DFT results

Task: estimate the r²SCAN result for a Zn atom (bonded to 5 O; 2.78 Å from the defect) at interstitial H (charge +1; as a hydroxyl; nearest metals Zn at 2.4 Å, Zn at 2.5 Å, Zn at 2.6 Å, Zn at 2.8 Å and Zn at 2.8 Å) in amorphous Ga-Zn oxide (Ga:Zn = 1:5) (remark: such values missed their lab check; a learned potential made the glass).
Answer: electric quadrupole interaction constant C_Q(⁶⁷Zn) -26.0 MHz and quadrupole asymmetry parameter η 0.69